First-principles data

With r2SCAN, we obtain for near-interface oxygen vacancy in a-HfO2/a-InGa3Zn2O8 (0.7 Å into the amorphous InGa3Zn2O8 from interface 1, total charge 0, reaction: the O vacancy + H2 → 2 H on its cations) (remark: one path at one site in one model; an end point may not be fully relaxed; more than one step, with one saddle converged; the products have a lower arrangement; only H's modes are counted; not checked against measurements) a ZPE correction to Ea,fwd with ordinary hydrogen (protium) of -0.083 eV, a zero-point energy correction to the forward activation energy, with deuterium of -0.059 eV, a ΔZPE of the reverse barrier with hydrogen of -0.112 eV, a ZPE(transition state) − ZPE(final state) for deuterium of -0.079 eV, a zero-point energy of the products minus that of the reactants, with hydrogen of 0.029 eV and a ZPE(final state) − ZPE(initial state), D isotope of 0.020 eV.
Calculations on an O vacancy close to the o-Hf0.5Zr0.5O2(100)/a-SiO2 heterointerface (1.8 Å into the orthorhombic Hf0.5Zr0.5O2 from interface 1, total charge 0, reaction: the O vacancy + H2 → 2 H on its cations) with r2SCAN (remark: one path at one site in one model; only H's modes are counted; not checked against measurements) yield a ZPE correction to Ea,fwd with ordinary hydrogen (protium) of 0.001 eV, a zero-point energy correction to the forward activation energy, with deuterium of 0.001 eV, a ΔZPE of the reverse barrier with hydrogen of -0.021 eV, a ZPE(transition state) − ZPE(final state) for deuterium of -0.015 eV, a zero-point energy of the products minus that of the reactants, with hydrogen of 0.022 eV and a ZPE(final state) − ZPE(initial state), D isotope of 0.016 eV.
With r2SCAN, we obtain for a Si dangling bond (backed by three N) near the interface of Si3N4 on the polar faces of GaN (5.1 Å into the amorphous Si3N4 from interface 2, the N face, (000-1), of GaN against Si3N4, total charge 0, reaction: among the atoms of Si-H + NH3, a step that breaks Si-H, Si-H and N-H and forms Si-H, Si-H and H-N) (remark: one path at one site in one model; a more direct path may be much lower; only H's modes are counted, with one too many at the saddle; not checked against measurements) a ZPE correction to Ea,fwd with ordinary hydrogen (protium) of -0.088 eV, a zero-point energy correction to the forward activation energy, with deuterium of -0.062 eV, a ΔZPE of the reverse barrier with hydrogen of -0.088 eV, a ZPE(transition state) − ZPE(final state) for deuterium of -0.062 eV, a zero-point energy of the products minus that of the reactants, with hydrogen of 0.000 eV and a ZPE(final state) − ZPE(initial state), D isotope of 0.000 eV.
Calculations on regular O site near the interface between amorphous InGaZnO4 and amorphous SiO2 on top of it, model 2 (3.2 Å into the amorphous InGaZnO4 from interface 1, total charge +1, reaction: O-H → H on another O, sought towards the channel's middle) with r2SCAN (remark: one path at one site in one model; only H's modes are counted; not checked against measurements) yield a ZPE correction to Ea,fwd with ordinary hydrogen (protium) of -0.136 eV, a zero-point energy correction to the forward activation energy, with deuterium of -0.097 eV, a ΔZPE of the reverse barrier with hydrogen of -0.149 eV, a ZPE(transition state) − ZPE(final state) for deuterium of -0.106 eV, a zero-point energy of the products minus that of the reactants, with hydrogen of 0.013 eV and a ZPE(final state) − ZPE(initial state), D isotope of 0.009 eV.
Calculations on an unsaturated Si bond with three Si back-bonds near the SiO2/Si0.75Ge0.25(001) interface, Si0.75Ge0.25 being strained to Si (0.8 Å into the Si0.75Ge0.25 from interface 2, total charge 0, reaction: Si• + HF → Si-F + H) with r2SCAN (remark: one path at one site in one model; the released atom ends up bonded, not free; the products have a lower arrangement; only H's modes are counted; not checked against measurements) yield a ZPE correction to Ea,fwd with ordinary hydrogen (protium) of -0.182 eV, a zero-point energy correction to the forward activation energy, with deuterium of -0.129 eV, a ΔZPE of the reverse barrier with hydrogen of -0.065 eV, a ZPE(transition state) − ZPE(final state) for deuterium of -0.046 eV, a zero-point energy of the products minus that of the reactants, with hydrogen of -0.117 eV and a ZPE(final state) − ZPE(initial state), D isotope of -0.083 eV.
Calculations on an As dangling bond (backed by one As, one Ga and one In) near the interface of Al2O3 on As-terminated In0.5Ga0.5As(001) (1.3 Å into the In0.5Ga0.5As from interface 1, the upper As-terminated (001) face of In0.5Ga0.5As against Al2O3, total charge 0, reaction: As-H + HF → As-F + H2) with r2SCAN (remark: one path at one site in one model; an end point may not be fully relaxed; more than one step, with one saddle converged; the path dips below its start; only H's modes are counted, with one too many at the saddle; not checked against measurements) yield a ZPE correction to Ea,fwd with ordinary hydrogen (protium) of -0.107 eV, a zero-point energy correction to the forward activation energy, with deuterium of -0.076 eV, a ΔZPE of the reverse barrier with hydrogen of -0.003 eV, a ZPE(transition state) − ZPE(final state) for deuterium of -0.002 eV, a zero-point energy of the products minus that of the reactants, with hydrogen of -0.104 eV and a ZPE(final state) − ZPE(initial state), D isotope of -0.074 eV.
With r2SCAN, we obtain for a Si dangling bond (backed by two C and one N) near the interface of nitrided SiO2 on 4H-SiC(11-20) (0.6 Å into the 4H-SiC from interface 2, total charge 0, reaction: Si-H + H′2 → Si-H′ + HH′) (remark: one path at one site in one model; only H's modes are counted; the same calculation in HSE06 missed its lab check) a ZPE correction to Ea,fwd with ordinary hydrogen (protium) of -0.042 eV, a zero-point energy correction to the forward activation energy, with deuterium of -0.030 eV, a ΔZPE of the reverse barrier with hydrogen of 0.018 eV, a ZPE(transition state) − ZPE(final state) for deuterium of 0.013 eV, a zero-point energy of the products minus that of the reactants, with hydrogen of -0.060 eV and a ZPE(final state) − ZPE(initial state), D isotope of -0.042 eV.
Calculations on a Si dangling bond (backed by three Si, a centre of the Pb family) near the interface of SiO2/Si(001) (0.9 Å into the Si from interface 1, total charge +1, reaction: Si-H + H on an anion → bare Si + H2) with r2SCAN (remark: one path at one site in one model; the H2 is bound to the site; may include a change elsewhere in the stack; the reactants have a lower arrangement; only H's modes are counted; the same calculation in HSE06 missed its lab check) yield a ZPE correction to Ea,fwd with ordinary hydrogen (protium) of -0.170 eV, a zero-point energy correction to the forward activation energy, with deuterium of -0.120 eV, a ΔZPE of the reverse barrier with hydrogen of -0.017 eV, a ZPE(transition state) − ZPE(final state) for deuterium of -0.012 eV, a zero-point energy of the products minus that of the reactants, with hydrogen of -0.153 eV and a ZPE(final state) − ZPE(initial state), D isotope of -0.108 eV.
Calculations on near-interface oxygen vacancy in a-HfO2/a-InGaZn4O7 (0.8 Å into the amorphous HfO2 from interface 2, total charge +1, reaction: H in the O vacancy → the vacancy + H on a nearby anion) with r2SCAN (remark: one path at one site in one model; only H's modes are counted; not checked against measurements) yield a ZPE correction to Ea,fwd with ordinary hydrogen (protium) of -0.091 eV, a zero-point energy correction to the forward activation energy, with deuterium of -0.065 eV, a ΔZPE of the reverse barrier with hydrogen of -0.210 eV, a ZPE(transition state) − ZPE(final state) for deuterium of -0.149 eV, a zero-point energy of the products minus that of the reactants, with hydrogen of 0.119 eV and a ZPE(final state) − ZPE(initial state), D isotope of 0.084 eV.
Calculations on near-interface oxygen vacancy in a-Al2O3/a-InGaZnO4 (5.1 Å into the amorphous Al2O3 from interface 2, total charge +2, reaction: H in the O vacancy + H on a nearby anion → the vacancy + H2) with r2SCAN (remark: one path at one site in one model; the products have a lower arrangement; only H's modes are counted; not checked against measurements) yield a ZPE correction to Ea,fwd with ordinary hydrogen (protium) of -0.127 eV, a zero-point energy correction to the forward activation energy, with deuterium of -0.090 eV, a ΔZPE of the reverse barrier with hydrogen of -0.038 eV, a ZPE(transition state) − ZPE(final state) for deuterium of -0.027 eV, a zero-point energy of the products minus that of the reactants, with hydrogen of -0.089 eV and a ZPE(final state) − ZPE(initial state), D isotope of -0.063 eV.
With r2SCAN, we obtain for a Si dangling bond (backed by one Ge, one O and one Si) near the interface of HfO2/SiO2 on Si0.75Ge0.25(001) strained to Si (0.6 Å into the Si0.75Ge0.25 from interface 1, the upper (001) face of Si0.75Ge0.25 against SiO2, total charge 0, reaction: Si-H + NH3 → Si-NH2 + H2) (remark: one path at one site in one model; an end point may not be fully relaxed; the products have a lower arrangement; only H's modes are counted; not checked against measurements) a ZPE correction to Ea,fwd with ordinary hydrogen (protium) of -0.106 eV, a zero-point energy correction to the forward activation energy, with deuterium of -0.075 eV, a ΔZPE of the reverse barrier with hydrogen of 0.025 eV, a ZPE(transition state) − ZPE(final state) for deuterium of 0.018 eV, a zero-point energy of the products minus that of the reactants, with hydrogen of -0.132 eV and a ZPE(final state) − ZPE(initial state), D isotope of -0.093 eV.
Calculations on an O vacancy near the interface of amorphous Al2O3 on amorphous InGa3Zn2O8 (1.9 Å into the amorphous Al2O3 from interface 2, total charge +1, reaction: H in the O vacancy → the vacancy + H on a nearby anion) with r2SCAN (remark: one path at one site in one model; only H's modes are counted; not checked against measurements) yield a ZPE correction to Ea,fwd with ordinary hydrogen (protium) of -0.072 eV, a zero-point energy correction to the forward activation energy, with deuterium of -0.051 eV, a ΔZPE of the reverse barrier with hydrogen of -0.178 eV, a ZPE(transition state) − ZPE(final state) for deuterium of -0.126 eV, a zero-point energy of the products minus that of the reactants, with hydrogen of 0.106 eV and a ZPE(final state) − ZPE(initial state), D isotope of 0.075 eV.
Calculations on regular network In-O bond near the interface of a-In3GaZn2O8 with an a-Al2O3 overlayer (1.7 Å into the amorphous In3GaZn2O8 from interface 1, total charge 0, reaction: In-O + H2 → In-H + H-O) with r2SCAN (remark: one path at one site in one model; may include a change elsewhere in the stack; the end is hardly a minimum; only H's modes are counted, with one too many at the saddle; not checked against measurements) yield a ZPE correction to Ea,fwd with ordinary hydrogen (protium) of -0.036 eV, a zero-point energy correction to the forward activation energy, with deuterium of -0.025 eV, a ΔZPE of the reverse barrier with hydrogen of -0.041 eV, a ZPE(transition state) − ZPE(final state) for deuterium of -0.029 eV, a zero-point energy of the products minus that of the reactants, with hydrogen of 0.005 eV and a ZPE(final state) − ZPE(initial state), D isotope of 0.004 eV.
With r2SCAN, we obtain for Ge dangling bond back-bonded to two Ge and one O near the Al2O3/Ge(001) interface (0.3 Å into the Ge from interface 2, the lower (001) face of Ge against Al2O3, total charge 0, reaction: Ge• + H2O → Ge-OH + H) (remark: one path at one site in one model; the bonds that change differ from those named; the released atom ends up bonded, not free; only H's modes are counted; not checked against measurements) a ZPE correction to Ea,fwd with ordinary hydrogen (protium) of -0.152 eV, a zero-point energy correction to the forward activation energy, with deuterium of -0.107 eV, a ΔZPE of the reverse barrier with hydrogen of -0.083 eV, a ZPE(transition state) − ZPE(final state) for deuterium of -0.059 eV, a zero-point energy of the products minus that of the reactants, with hydrogen of -0.069 eV and a ZPE(final state) − ZPE(initial state), D isotope of -0.048 eV.
With r2SCAN, we obtain for near-interface oxygen vacancy in a-Al2O3/a-InGaZn4O7 (0.4 Å into the amorphous Al2O3 from interface 2, total charge +1, reaction: H in the O vacancy → the vacancy + H on a nearby anion) (remark: one path at one site in one model; only H's modes are counted; not checked against measurements) a ZPE correction to Ea,fwd with ordinary hydrogen (protium) of -0.068 eV, a zero-point energy correction to the forward activation energy, with deuterium of -0.048 eV, a ΔZPE of the reverse barrier with hydrogen of -0.167 eV, a ZPE(transition state) − ZPE(final state) for deuterium of -0.118 eV, a zero-point energy of the products minus that of the reactants, with hydrogen of 0.099 eV and a ZPE(final state) − ZPE(initial state), D isotope of 0.070 eV.
Calculations on near-interface oxygen vacancy in a-HfO2/a-In3GaZn2O8 (0.1 Å into the amorphous HfO2 from interface 1, total charge +1, reaction: H in the O vacancy → the vacancy + H on a nearby anion) with r2SCAN (remark: one path at one site in one model; only H's modes are counted; not checked against measurements) yield a ZPE correction to Ea,fwd with ordinary hydrogen (protium) of -0.067 eV, a zero-point energy correction to the forward activation energy, with deuterium of -0.047 eV, a ΔZPE of the reverse barrier with hydrogen of -0.191 eV, a ZPE(transition state) − ZPE(final state) for deuterium of -0.135 eV, a zero-point energy of the products minus that of the reactants, with hydrogen of 0.124 eV and a ZPE(final state) − ZPE(initial state), D isotope of 0.088 eV.
With r2SCAN, we obtain for an N-Si2Ga dangling bond near the polar Al0.25Ga0.75N/Si3N4 interfaces (1.5 Å into the amorphous Si3N4 from interface 1, the metal face, (0001), of Al0.25Ga0.75N against Si3N4, total charge 0, reaction: N• + H2 → N-H + H) (remark: one path at one site in one model; the released atom ends up bonded, not free; more than one step, with one saddle converged; only H's modes are counted; not checked against measurements) a ZPE correction to Ea,fwd with ordinary hydrogen (protium) of -0.087 eV, a zero-point energy correction to the forward activation energy, with deuterium of -0.061 eV, a ΔZPE of the reverse barrier with hydrogen of -0.268 eV, a ZPE(transition state) − ZPE(final state) for deuterium of -0.189 eV, a zero-point energy of the products minus that of the reactants, with hydrogen of 0.181 eV and a ZPE(final state) − ZPE(initial state), D isotope of 0.128 eV.
Calculations on an N vacancy near the interface of Si3N4 on Si(001) (0.1 Å into the Si from interface 1, total charge +1, reaction: among the atoms of the N vacancy + H2, a step that breaks H-H and forms Si-H and Si-H) with r2SCAN (remark: one path at one site in one model; a more direct path may be much lower; only H's modes are counted; not checked against measurements) yield a ZPE correction to Ea,fwd with ordinary hydrogen (protium) of -0.035 eV, a zero-point energy correction to the forward activation energy, with deuterium of -0.025 eV, a ΔZPE of the reverse barrier with hydrogen of -0.065 eV, a ZPE(transition state) − ZPE(final state) for deuterium of -0.046 eV, a zero-point energy of the products minus that of the reactants, with hydrogen of 0.031 eV and a ZPE(final state) − ZPE(initial state), D isotope of 0.022 eV.
With r2SCAN, we obtain for a regular Al-O bond near the interface of Al2O3 on Ga-terminated GaAs(001) (1.2 Å into the amorphous Al2O3 from interface 1, the upper cation-terminated (001) face of GaAs against Al2O3, total charge 0, reaction: Al-O + HF → Al-F + H-O) (remark: one path at one site in one model; the bonds that change differ from those named; may include a change elsewhere in the stack; the start is hardly a minimum; only H's modes are counted; not checked against measurements) a ZPE correction to Ea,fwd with ordinary hydrogen (protium) of -0.031 eV, a zero-point energy correction to the forward activation energy, with deuterium of -0.022 eV, a ΔZPE of the reverse barrier with hydrogen of -0.050 eV, a ZPE(transition state) − ZPE(final state) for deuterium of -0.036 eV, a zero-point energy of the products minus that of the reactants, with hydrogen of 0.020 eV and a ZPE(final state) − ZPE(initial state), D isotope of 0.014 eV.
With r2SCAN, we obtain for an O vacancy near the interface of monoclinic HfO2 with its (001) face on amorphous SiO2 (0.6 Å into the amorphous SiO2 from interface 1, total charge +1, reaction: H in the O vacancy → the vacancy + H on a nearby anion) (remark: one path at one site in one model; only H's modes are counted, with one too many at the saddle; not checked against measurements) a ZPE correction to Ea,fwd with ordinary hydrogen (protium) of -0.053 eV, a zero-point energy correction to the forward activation energy, with deuterium of -0.038 eV, a ΔZPE of the reverse barrier with hydrogen of -0.121 eV, a ZPE(transition state) − ZPE(final state) for deuterium of -0.086 eV, a zero-point energy of the products minus that of the reactants, with hydrogen of 0.068 eV and a ZPE(final state) − ZPE(initial state), D isotope of 0.048 eV.
With r2SCAN, we obtain for an O vacancy near the interface of SiO2 on polar GaN surfaces (6.1 Å into the amorphous SiO2 from interface 1, the Ga face, (0001), of GaN against SiO2, total charge 0, reaction: Si-Si + H2O → Si-OH + H-Si) (remark: one path at one site in one model; may include a change elsewhere in the stack; only H's modes are counted, with one too many at the saddle; not checked against measurements) a ZPE correction to Ea,fwd with ordinary hydrogen (protium) of -0.042 eV, a zero-point energy correction to the forward activation energy, with deuterium of -0.030 eV, a ΔZPE of the reverse barrier with hydrogen of 0.037 eV, a ZPE(transition state) − ZPE(final state) for deuterium of 0.026 eV, a zero-point energy of the products minus that of the reactants, with hydrogen of -0.079 eV and a ZPE(final state) − ZPE(initial state), D isotope of -0.056 eV.
With r2SCAN, we obtain for a regular O atom near the interface of amorphous HfO2 on amorphous In2O3 (3.2 Å into the amorphous HfO2 from interface 1, total charge +1, reaction: O-H → H on another O, sought towards the channel's middle) (remark: one path at one site in one model; only H's modes are counted; not checked against measurements) a ZPE correction to Ea,fwd with ordinary hydrogen (protium) of -0.144 eV, a zero-point energy correction to the forward activation energy, with deuterium of -0.102 eV, a ΔZPE of the reverse barrier with hydrogen of -0.128 eV, a ZPE(transition state) − ZPE(final state) for deuterium of -0.091 eV, a zero-point energy of the products minus that of the reactants, with hydrogen of -0.016 eV and a ZPE(final state) − ZPE(initial state), D isotope of -0.011 eV.
With r2SCAN, we obtain for a regular Al-O bond near the interface of amorphous Al2O3 on bixbyite In2O3(001) (0.4 Å into the amorphous Al2O3 from interface 1, total charge 0, reaction: Al-O + H2O → Al-OH + H-O) (remark: one path at one site in one model; the bonds that change differ from those named; only H's modes are counted, with one too many at the saddle; not checked against measurements) a ZPE correction to Ea,fwd with ordinary hydrogen (protium) of -0.089 eV, a zero-point energy correction to the forward activation energy, with deuterium of -0.063 eV, a ΔZPE of the reverse barrier with hydrogen of -0.092 eV, a ZPE(transition state) − ZPE(final state) for deuterium of -0.065 eV, a zero-point energy of the products minus that of the reactants, with hydrogen of 0.003 eV and a ZPE(final state) − ZPE(initial state), D isotope of 0.002 eV.
With r2SCAN, we obtain for an O vacancy near the interface of SiO2 on polar Al0.25Ga0.75N surfaces (1.0 Å into the amorphous SiO2 from interface 1, the metal face, (0001), of Al0.25Ga0.75N against SiO2, total charge 0, reaction: the O vacancy + H2 → 2 H on its cations) (remark: one path at one site in one model; the reactants have a lower arrangement; only H's modes are counted; not checked against measurements) a ZPE correction to Ea,fwd with ordinary hydrogen (protium) of -0.049 eV, a zero-point energy correction to the forward activation energy, with deuterium of -0.035 eV, a ΔZPE of the reverse barrier with hydrogen of -0.073 eV, a ZPE(transition state) − ZPE(final state) for deuterium of -0.052 eV, a zero-point energy of the products minus that of the reactants, with hydrogen of 0.024 eV and a ZPE(final state) − ZPE(initial state), D isotope of 0.017 eV.
Calculations on an S vacancy near the interface of a-SiO2 on ML MoS2 (1.5 Å into the monolayer MoS2 from interface 1, total charge +2, reaction: H in the S vacancy + H on a nearby anion → the vacancy + H2) with r²SCAN+rVV10 (remark: one path at one site in one model; the H2 is bound to the site; only H's modes are counted; not checked against measurements) yield a ZPE correction to Ea,fwd with ordinary hydrogen (protium) of -0.067 eV, a zero-point energy correction to the forward activation energy, with deuterium of -0.047 eV, a ΔZPE of the reverse barrier with hydrogen of -0.100 eV, a ZPE(transition state) − ZPE(final state) for deuterium of -0.071 eV, a zero-point energy of the products minus that of the reactants, with hydrogen of 0.033 eV and a ZPE(final state) − ZPE(initial state), D isotope of 0.023 eV.
Calculations on a Si DB backed by three Si atoms near the Si(001)/Si2N2O interface (1.0 Å into the Si from interface 2, total charge 0, reaction: Si-H → bare Si + H in a nearby bond) with r2SCAN (remark: one path at one site in one model; only H's modes are counted; the same calculation in HSE06 missed its lab check) yield a ZPE correction to Ea,fwd with ordinary hydrogen (protium) of -0.067 eV, a zero-point energy correction to the forward activation energy, with deuterium of -0.047 eV, a ΔZPE of the reverse barrier with hydrogen of -0.056 eV, a ZPE(transition state) − ZPE(final state) for deuterium of -0.039 eV, a zero-point energy of the products minus that of the reactants, with hydrogen of -0.011 eV and a ZPE(final state) − ZPE(initial state), D isotope of -0.008 eV.
Calculations on a Ge DB backed by three Ge atoms near the Ge(001)/SiO2 interface (0.7 Å into the Ge from interface 1, total charge +1, reaction: Ge-H + H on an anion → bare Ge + H2) with r2SCAN (remark: one path at one site in one model; the reactants have a lower arrangement; only H's modes are counted; not checked against measurements) yield a ZPE correction to Ea,fwd with ordinary hydrogen (protium) of -0.144 eV, a zero-point energy correction to the forward activation energy, with deuterium of -0.102 eV, a ΔZPE of the reverse barrier with hydrogen of -0.010 eV, a ZPE(transition state) − ZPE(final state) for deuterium of -0.007 eV, a zero-point energy of the products minus that of the reactants, with hydrogen of -0.134 eV and a ZPE(final state) − ZPE(initial state), D isotope of -0.095 eV.
With r2SCAN, we obtain for a regular O atom near the interface of amorphous Al2O3 on ZnO(11-20) (0.5 Å into the amorphous Al2O3 from interface 1, total charge +1, reaction: O-H → H on another O, sought towards the channel's middle) (remark: one path at one site in one model; only H's modes are counted; not checked against measurements) a ZPE correction to Ea,fwd with ordinary hydrogen (protium) of -0.152 eV, a zero-point energy correction to the forward activation energy, with deuterium of -0.108 eV, a ΔZPE of the reverse barrier with hydrogen of -0.136 eV, a ZPE(transition state) − ZPE(final state) for deuterium of -0.096 eV, a zero-point energy of the products minus that of the reactants, with hydrogen of -0.016 eV and a ZPE(final state) − ZPE(initial state), D isotope of -0.011 eV.
Calculations on a missing O atom near the interface of noncrystalline SiO2 with the β-Ga2O3(-201) surface (1.0 Å into the β-Ga2O3 from interface 1, total charge +1, reaction: H in the O vacancy → the vacancy + H on a nearby anion) with r2SCAN (remark: one path at one site in one model; only H's modes are counted; not checked against measurements) yield a ZPE correction to Ea,fwd with ordinary hydrogen (protium) of -0.052 eV, a zero-point energy correction to the forward activation energy, with deuterium of -0.037 eV, a ΔZPE of the reverse barrier with hydrogen of -0.158 eV, a ZPE(transition state) − ZPE(final state) for deuterium of -0.111 eV, a zero-point energy of the products minus that of the reactants, with hydrogen of 0.106 eV and a ZPE(final state) − ZPE(initial state), D isotope of 0.075 eV.
With r2SCAN, we obtain for near-interface Si dangling bond (back bonds: 2 Si, 1 O) in a HfO2/SiO2/Si(001) stack (0.6 Å into the Si from interface 1, the upper (001) face of Si against SiO2, total charge 0, reaction: Si• + HF → Si-F + H) (remark: one path at one site in one model; the released atom ends up bonded, not free; only H's modes are counted; not checked against measurements) a ZPE correction to Ea,fwd with ordinary hydrogen (protium) of -0.193 eV, a zero-point energy correction to the forward activation energy, with deuterium of -0.136 eV, a ΔZPE of the reverse barrier with hydrogen of -0.092 eV, a ZPE(transition state) − ZPE(final state) for deuterium of -0.065 eV, a zero-point energy of the products minus that of the reactants, with hydrogen of -0.100 eV and a ZPE(final state) − ZPE(initial state), D isotope of -0.071 eV.
Calculations on near-interface oxygen vacancy in a-HfO2/a-Al2O3 (5.0 Å into the amorphous Al2O3 from interface 1, total charge +1, reaction: H in the O vacancy → the vacancy + H on a nearby anion) with r2SCAN (remark: one path at one site in one model; the end is hardly a minimum; the products have a lower arrangement; only H's modes are counted, with one too many at the saddle; not checked against measurements) yield a ZPE correction to Ea,fwd with ordinary hydrogen (protium) of 0.010 eV, a zero-point energy correction to the forward activation energy, with deuterium of 0.007 eV, a ΔZPE of the reverse barrier with hydrogen of -0.071 eV, a ZPE(transition state) − ZPE(final state) for deuterium of -0.050 eV, a zero-point energy of the products minus that of the reactants, with hydrogen of 0.081 eV and a ZPE(final state) − ZPE(initial state), D isotope of 0.057 eV.
Calculations on regular Si-Si bond near the Si4O5N2/Si(001) interface (1.0 Å into the Si from interface 1, total charge 0, reaction: Si-Si + H2O → Si-OH + H-Si) with r2SCAN (remark: one path at one site in one model; only H's modes are counted; not checked against measurements) yield a ZPE correction to Ea,fwd with ordinary hydrogen (protium) of -0.171 eV, a zero-point energy correction to the forward activation energy, with deuterium of -0.121 eV, a ΔZPE of the reverse barrier with hydrogen of -0.072 eV, a ZPE(transition state) − ZPE(final state) for deuterium of -0.051 eV, a zero-point energy of the products minus that of the reactants, with hydrogen of -0.099 eV and a ZPE(final state) − ZPE(initial state), D isotope of -0.070 eV.